Computed values

Q: What does SCAN+rVV10 give for tetragonal La2YCd in P4/mmm, #123?
A: The Fermi velocity averaged over the Fermi surface is 2.725 10⁵ m/s.

Q: What does r2SCAN+D3(BJ)-ATM give for rhombohedral Hf2ZnN in R-3m, #166 ((0001) plane strained biaxially by -1.2%) (remark: doubtful)?
A: The Fermi velocity averaged over the Fermi surface is 4.952 10⁵ m/s.

Task: estimate the HISS+SOC result for hexagonal BaY in P63/mmc, #194 (remark: doubtful).
Answer: Fermi velocity averaged over the Fermi surface 2.244 10⁵ m/s

Q: What does rev-vdW-DF2 give for B2 MnPd ((001) plane strained biaxially by +2.4%) (remark: not the ground state; doubtful)?
A: The Fermi velocity averaged over the Fermi surface is 5.542 10⁵ m/s.

Task: estimate the DFT-PBEsol result for tetragonal Y2PdAg in P4/mmm, #123 (remark: doubtful).
Answer: Fermi velocity averaged over the Fermi surface 4.678 10⁵ m/s

Task: estimate the r2SCAN-L result for orthorhombic Zr3In in Pmmm, #47 (remark: doubtful).
Answer: Fermi velocity averaged over the Fermi surface 2.451 10⁵ m/s

Task: estimate the vdW-DF3-opt2 result for tetragonal HfZn3 in P4/mmm, #123 (remark: doubtful).
Answer: Fermi velocity averaged over the Fermi surface 6.637 10⁵ m/s

Q: What does OFR2 give for cubic MgYPdRh in F-43m, #216?
A: The Fermi velocity averaged over the Fermi surface is 4.590 10⁵ m/s.

Q: What does DFT (LDA) give for tetragonal BiTe3 in P4/mmm, #123?
A: The Fermi velocity averaged over the Fermi surface is 11.95 10⁵ m/s.

Q: What does PBEsol+D3(BJ) give for CdSnSe2 in P4/mmm (remark: doubtful)?
A: The Fermi velocity averaged over the Fermi surface is 7.461 10⁵ m/s.

Q: What does DFT (LDA) give for hexagonal FeS in P63/mmc, #194 (remark: doubtful)?
A: The Fermi velocity averaged over the Fermi surface is 2.531 10⁵ m/s.

Q: What does PBEsol+D3(BJ) give for monoclinic Ag2In in C2/m, #12 (fixed Mg2In cell) (remark: doubtful)?
A: The Fermi velocity averaged over the Fermi surface is 11.10 10⁵ m/s.

Task: estimate the DFT-PBEsol result for tetragonal WMoPt2 in P4/mmm, #123 (fixed WMoRh2 cell) (remark: doubtful).
Answer: Fermi velocity averaged over the Fermi surface 3.732 10⁵ m/s

Task: estimate the BEEF-vdW result for orthorhombic Nb3Pd in Cmmm, #65.
Answer: Fermi velocity averaged over the Fermi surface 4.341 10⁵ m/s, polarization-averaged intraband plasma energy 5.710 eV, product of resistivity and electron mean free path, averaged over directions 8.323 10⁻¹⁶ Ω m² and E − E(Pm-3n) -33.54 meV per atom

Task: estimate the DFT (r2SCAN) result for tetragonal TiZnIn2 in P4/mmm, #123 (fixed ScZnIn2 cell) (remark: doubtful).
Answer: Fermi velocity averaged over the Fermi surface 5.771 10⁵ m/s

Task: estimate the DFT-PBEsol result for tetragonal MgCd2Sn in P4/mmm, #123 (remark: doubtful).
Answer: Fermi velocity averaged over the Fermi surface 11.74 10⁵ m/s

Task: estimate the hybrid DFT (HSE06) result for orthorhombic TaAl in Cmcm, #63 (remark: doubtful).
Answer: Fermi velocity averaged over the Fermi surface 6.670 10⁵ m/s

Task: estimate the OFR2 result for tetragonal Ta2NbIn in P4/mmm, #123 (remark: doubtful).
Answer: Fermi velocity averaged over the Fermi surface 3.473 10⁵ m/s

Q: What does DFT (LDA) give for L12 Pd3Ag ((001)-plane biaxial strain: -2.25%, cell clamped out of plane) (remark: doubtful)?
A: The Fermi velocity averaged over the Fermi surface is 3.178 10⁵ m/s.

Q: What does optB88-vdW give for tetragonal In3Sn in I4/mmm, #139?
A: The Fermi velocity averaged over the Fermi surface is 10.85 10⁵ m/s.

Q: What does DFT (LDA) give for tetragonal Ca2Au in I4/mmm, #139 (fixed Ca2Rh cell)?
A: The Fermi velocity averaged over the Fermi surface is 5.261 10⁵ m/s.

Task: estimate the SG4 result for rhombohedral Y2InP in R-3m, #166.
Answer: Fermi velocity averaged over the Fermi surface 4.608 10⁵ m/s

Q: What does DFT-PBEsol give for tetragonal CaAg2In in P4/mmm, #123 (remark: doubtful)?
A: The Fermi velocity averaged over the Fermi surface is 7.495 10⁵ m/s.

Task: estimate the DFT-PBEsol result for rhombohedral TiCuAl2 in R3m, #160 (remark: doubtful).
Answer: Fermi velocity averaged over the Fermi surface 3.779 10⁵ m/s

Task: estimate the DFT-PBEsol result for Ca2AgIn in P4/mmm (remark: doubtful).
Answer: Fermi velocity averaged over the Fermi surface 4.826 10⁵ m/s

Task: estimate the DFT-PBEsol result for α-Ta2C in P-3m1, #164 ((11-20) plane strained biaxially by +0.8%) (remark: doubtful).
Answer: Fermi velocity averaged over the Fermi surface 3.974 10⁵ m/s

Task: estimate the DFT-PBEsol result for Pt2AgZn in P4/mmm (remark: doubtful).
Answer: Fermi velocity averaged over the Fermi surface 9.202 10⁵ m/s

Q: What does DFT (r2SCAN) give for rhombohedral Ba2PtGa in R3m, #160 (remark: doubtful)?
A: The Fermi velocity averaged over the Fermi surface is 2.366 10⁵ m/s.

Task: estimate the hybrid DFT (HSE06) result for orthorhombic Pd3Au in Pmm2, #25 (remark: doubtful).
Answer: Fermi velocity averaged over the Fermi surface 3.214 10⁵ m/s

Task: estimate the DFT (LDA) result for tetragonal CaTiIr2 in P4/mmm, #123 (remark: doubtful).
Answer: Fermi velocity averaged over the Fermi surface 6.092 10⁵ m/s

Q: What does vdW-DF-C09 give for tetragonal CdNbNi2 in P4/mmm, #123 (fixed CdNbPt2 cell) (remark: doubtful)?
A: The Fermi velocity averaged over the Fermi surface is 3.660 10⁵ m/s.

Q: What does DFT (r2SCAN) give for Lu2RhNi in P4/mmm?
A: The Fermi velocity averaged over the Fermi surface is 5.806 10⁵ m/s, the Voigt–Reuss–Hill shear modulus is 48.44 GPa, the Hill-averaged Young's modulus is 127.6 GPa, the stiffness matrix element C11 is 181.0 GPa, the stiffness matrix element C12 is 79.82 GPa and the stiffness matrix element C13 is 87.09 GPa.